Simulation summary

Task: estimate the DD-r2SCAN result for Mg(Si)-Ti(Si) in β-silicon nitride (lowest-energy configuration for each charge state) (remark: the supercell may bias an open shell's anisotropy; not checked against measurements).
Answer: dE_f/dε_∥ ((001) biaxial strain, tension positive, charge state -1, EF = E_VBM) -371 meV/%, lowest slope of formation energy vs. tensile strain among defect orientations, uniaxial stress along [100], charge -1, Fermi level at the valence band maximum -130 meV/% and max. dE_f/dε over orientations (uniaxial stress ∥ [100], tensile ε > 0, q = -1, EF = E_VBM) -88 meV/%

Task: estimate the rev-vdW-DF2 result for the dissociation of adsorbed H2O into adsorbed OH and H on Rh(111) at an EtCp precoverage of 1.9 nm⁻² (1.57 nm² surface supercell) (remark: this method missed its lab check on clean surfaces' barriers).
Answer: activation energy (Ea) relative to the adsorbed reactant state 0.75 eV, reverse barrier height, Eb,rev, from products at infinite separation on the surface 0.82 eV and transition-state energy relative to the gas-phase reactant 0.30 eV

Task: estimate the HSE06 result for Ba(Hf)-F(O) in monoclinic hafnium oxide (charge 0, spin 1/2, on the O site with 3 Hf at a mean 2.08 Å, about C1 symmetry, nucleus: O with 3 Hf at 2.05 to 2.11 Å, 2.66 Å from the atom with the most spin) (remark: this charge is never the stable one).
Answer: ¹⁷O Fermi contact term -6.09 MHz, ¹⁷O anisotropic hfi parameter (A∥ − a)/2 -4.07 MHz, ¹⁷O quadrupole coupling constant -0.72 MHz, EFG asymmetry parameter η 0.77, local spin population from Voronoi analysis 0.022 electrons and s-projected spin magnetization within the atom's PAW sphere 0.001 electrons

Task: estimate the r²SCAN result for an O atom (neighbours Ga at 1.83 Å (which has 4 O), Ga at 1.84 Å (4 O), Zn at 1.94 Å (4 O); 2.24 Å from the defect) at an O vacancy holding one H (charge +1; as H on metal; the missing O was bonded to 2 Ga and 1 Zn; nearest metals Ga at 1.6 Å, Zn at 2.4 Å, Ga at 2.4 Å, Ga at 3.1 Å and Ga at 3.1 Å) in amorphous Ga-Zn mixed oxide with a molar Ga-to-Zn ratio of 2:1 (remark: such values missed their lab check; a learned potential made the glass).
Answer: oxygen-17 quadrupolar coupling C_Q 5.81 MHz and EFG asymmetry parameter η 0.46

Q: What does HSE06-D3(BJ)//r2SCAN+rVV10 give for the reaction SnH4(g) + H* → SnH3* + H2(g) (exchange with a surface group; the molecule's Sn atom gives one of its own H atoms to the leaving group, and takes the surface's) at a surface Si atom at a step's edge on H/Si(001)-(2×1) with unrebonded SB-type steps (surface cell area 4.73 nm²) (remark: not checked against measurements)?
A: The adsorption energy prior to reaction, negative for binding is -0.35 eV, the reaction energy with both reactants and products at infinite separation is -0.50 eV, the reaction energy ΔE, separated reactants → adsorbed products (before desorption) is -0.57 eV and the desorption energy E_des (gaseous product) is 0.08 eV.

Task: estimate the r2SCAN+rVV10 on rev-vdW-DF2 geometries result for an ordered monolayer of the phosphonic acid C6H7O3P (R-PO(OH)2 → RPO3H* + H*, R = phenyl, H* on a surface anion) on pristine α-Al2O3(1-102) (molecules packed at 4.11 per nm², 2 to a cell) (remark: not checked against measurements; protons moved, so the layer isn't quite the equation's product).
Answer: monolayer formation energy per molecule from the uncoated substrate and the vapor (negative values favorable) -4.71 eV

Task: estimate the HISS result for substitutional Ga on an Hf site near the amorphous HfO2/amorphous In3GaZn2O8 interface (site in the amorphous HfO2 film, 2.0 Å off interface 2, CN = 7 (O)) (remark: one site in one model; involves a charge at which the stack's own anions bond to each other; the same calculation in HSE06 missed its lab check).
Answer: Et − Ev (+1/-1), a-In3GaZn2O8 1.85 eV

Task: estimate the r2SCAN+rVV10 on rev-vdW-DF2 geometries result for an ordered monolayer of the sulfonic acid C12H26O3S (R-SO3H → RSO3* + H*, R = dodecyl, H* on a surface anion) on unfunctionalized MgO(100) (molecules packed at 4.55 per nm², 2 to a cell) (remark: this kind of calculation missed its lab check; such changes were mostly too negative).
Answer: vacuum level shift ΔE_vac on coating, excluding band bending 1.43 eV

Q: What does r²SCAN give for 2H-CdSe (P6₃mc) with Cl substituting for 1.39% of the Se, 2.4×10²⁰ cm⁻³ (periodically arranged neutral impurities, cell dimensions from r2SCAN+rVV10 for the undoped crystal, no spin-orbit interaction) (remark: not checked against measurements)?
A: The free-electron density normalized to the dopant density (n/N_dop) is 1.

Task: estimate the PBEsol on rescaled r2SCAN geometries result for mode I cleavage on (111) in cubic Cu3Pt intermetallic [Pm-3m] (L1₂ structure, mixed Cu and Pt termination on both sides, cut across a 2.13 Å interlayer gap) (remark: not checked against measurements).
Answer: relaxed cleavage energy (sum over both faces, 1×1 cell) 3.43 J m-2, unrelaxed cleavage energy (total for both faces) 3.44 J m-2 and maximum traction under rigid separation (estimated at the r2SCAN peak-traction opening) 26.0 GPa

Task: estimate the HSE06 result for Hf(Ga)-Vac(Ga) in β-gallium oxide (lowest-energy configuration for each charge state) (remark: not checked against measurements).
Answer: ΔEf (q = -2, EF = E_VBM) at a hydrostatic volume change ΔV/V0 = -1.5% 148 meV, ΔEf (q = -2, EF = E_VBM) at a hydrostatic volume change ΔV/V0 = +1.5% -161 meV, formation energy at -2% (001) biaxial strain relative to the unstrained crystal, charge state -2, Fermi level at the valence band maximum 40 meV, formation energy at +2% (001) biaxial strain relative to the unstrained crystal, charge state -2, Fermi level at the valence band maximum -375 meV, change in defect formation energy at -1% strain under uniaxial stress along [100], charge state -2, Fermi level at the VBM 82 meV and change in defect formation energy at +1% strain under uniaxial stress along [100], charge state -2, Fermi level at the VBM -96 meV

Q: What does r2SCAN on HSE06 geometries give for Ni on Al's site in wurtzite AlN [P63mc] (charge -1, spin 1, about Cs symmetry, nucleus: Al with 4 N at 1.84 to 1.91 Å, 3.09 Å from the atom with the most spin, mean of 2 alike)?
A: The ²⁷Al quadrupolar coupling constant is -4.38 MHz and the local spin population from Voronoi analysis is 0.004 electrons.

Task: estimate the ωB97M-V/SMD//B3LYP-D4 result for aqueous-phase Si–F bond breaking induced by the OH⁻ ion in Si(SiH3)3–F (model cluster for halogen-etched silicon) (6 added explicit waters, c(etchant) = 1 mol/L, along the associative path) (remark: this method missed its lab check).
Answer: ΔG‡ at 25 °C (maximum rise in G from the reactants or any prior minimum) 7.6 kJ mol⁻¹ and log₁₀(k_TST/s⁻¹) per bond (25 °C, [etchant] = 1 M) 11.5

Q: What does r2SCAN+rVV10 give for the reaction P-O + CH3OH → P-OCH3 + H-O of one molecule with one P-O bond in BPSG with an atomic ratio B:P:Si = 3:2:14 (modeled as Si28B6P4O75) (mean of representative bonds, n = 3) (remark: this method missed its lab check on reaction energies; the glass is a bond-switching model)?
A: The overall reaction energy from the free gas molecule and guest-free glass to the product (negative if downhill) is -0.05 eV.

Task: estimate the HSE06 result for B(C)-P(C) in 4H-silicon carbide (4H polytype, charge +1, spin 1/2, on the quasi-cubic site of C and the quasi-cubic site of C, about C1 symmetry, nucleus: C with 4 Si at 1.85 to 1.90 Å, 3.1 Å from the atom with the most spin).
Answer: ¹³C Fermi contact term a 5.61 MHz, axial component b of the carbon-13 hyperfine tensor (A∥ = a + 2b) 4.05 MHz, local spin population from Voronoi analysis 0.035 electrons, s-projected spin magnetization within the atom's PAW sphere 0.001 electrons and Np↑ − Np↓ in the atom's PAW sphere 0.022 electrons

Task: estimate the HSE06 on r2SCAN geometries result for an O atom (of a hydroxyl; neighbours Ga at 1.97 Å (which has 4 O), Ga at 2.04 Å (4 O), Zn at 2.09 Å (4 O); H at 1.002 Å; 1.0 Å from the defect) at interstitial H (charge -1; as a hydroxyl; nearest metals Ga at 2.3 Å, Zn at 2.6 Å, Ga at 2.6 Å, In at 2.8 Å and Zn at 2.9 Å) in amorphous In-Ga-Zn oxide (In:Ga:Zn = 1:4:1) (remark: such values missed their lab check; a learned potential made the glass; metals trap two of the electrons, and in HSE06 such forms are almost never as stable as charge +1; includes a lasting rearrangement of the glass).
Answer: oxygen-17 quadrupolar coupling C_Q -4.38 MHz and EFG asymmetry parameter η 0.80

Q: What does LDA give for layered hexagonal phase of AlN containing zinc at 12.5% and tin at 12.5% of the cation sites, constrained to stay flat (fully relaxed, single Al36Zn6Sn6N48 SQS) (remark: not checked against measurements)?
A: The ΔE vs. wurtzite (B4) is 247.6 meV per formula unit.

Task: estimate the PBEsol result for the perovskite modification of NaTaO3 (film orientation (110), biaxial strain -2%, space group Pnma (No. 62), pseudocubic frame with a ≤ b, single domain, temperature 0 K, constant strain) (remark: the same calculation in r2SCAN+rVV10 missed its lab check; the soft mode is very sensitive to the pseudopotentials).
Answer: average static permittivity ⟨εs⟩ 135, static dielectric constant perpendicular to the film 226, total (electronic + ionic) dielectric constant along a 171, static dielectric tensor component εbb 171 and static εr along c 63.0

Q: What does r2SCAN+rVV10 give for wurtzite Al0.75Sc0.25N with Hf on 6.25% of the cation sites and compensating vacancies on 2.08% of the cation sites ((0001) film at +1% biaxial strain, one quasi-random Al32Sc12Hf3N48 cell, lowest unconstrained path found for polarization reversal in 48 formula units)?
A: The transition-state cell volume normalized per cation site is 22.94 Å3, the c/a (TS) is 1.466 and the calculated band gap Eg (at the transition state) is 2.86 eV.

Task: estimate the HISS result for O on As's site near the interface of Al2O3 on As-terminated In0.5Ga0.5As(001) (7.3 Å into the In0.5Ga0.5As from interface 1, the upper As-terminated (001) face of In0.5Ga0.5As against Al2O3, at a site bonded to 2 Ga + 2 In) (remark: one site in one model; the same calculation in HSE06 missed its lab check).
Answer: Fermi level position above the In0.5Ga0.5As VBM where the stable charge state changes between +1 and -1 0.82 eV

Q: What does PBEsol ΔSCF on r2SCAN+rVV10 geometries give for a C atom (in C2H5Zn; bonded to 3 H and C) of the adsorbed product of the step O-H* + ZnEt2 → O-ZnEt* + C2H6 on hydroxylated bixbyite Y2O3(111), with 3.1 bridging OH per nm² (coverage 0.52 per nm²) (remark: not checked against measurements; the product may have lower forms)?
A: The C 1s chemical shift with respect to C bonded to 3 H and C in diethylzinc vapor is -1.46 eV.

Q: What does HSE06 on r2SCAN geometries give for an O atom (bonded to 2 In and 2 Zn; 3.35 Å from the defect) at an O vacancy holding one H (charge +1; as H on metal; the missing O was bonded to 2 In and 2 Zn; nearest metals Zn at 1.9 Å, In at 2.0 Å, Zn at 2.3 Å, In at 2.4 Å and Zn at 3.3 Å) in amorphous In-Zn mixed oxide with a molar In-to-Zn ratio of 1:2 (remark: such values missed their lab check; a learned potential made the glass)?
A: The oxygen-17 quadrupolar coupling C_Q is -1.00 MHz.

Task: estimate the HSE06 on r2SCAN+rVV10 geometries result for polar orthorhombic (Pca21) Hf0.5Zr0.5O2 with Lu on 6.25% of the cation sites and compensating vacancies on 1.56% of the O sites ((111) film at 0% biaxial strain, one quasi-random Hf15Zr15Lu2O63 cell, lowest unconstrained path found for polarization reversal in 32 formula units).
Answer: calculated band gap Eg (at the transition state) 5.42 eV

Q: What does r2SCAN on r2SCAN+rVV10 geometries give for the adsorbed product of the step AlMe2Cl → AlMeCl* + Me* on bare TiN(100) (coverage 0.86 per nm²) (remark: the program warned about the relaxation's electronic state; the product may have lower forms)?
A: The work function after adsorption is 3.65 eV.